DFT results

Task: estimate the DFT-PBE result for Ti<sub>6</sub>WTaC<sub>8</sub> in P2/m (remark: doubtful: it includes the strain energy of another functional's geometry).
Answer: energy of mixing from WTi3C4 and TaTi3C4 in the R-3m structure 0.720 meV/atom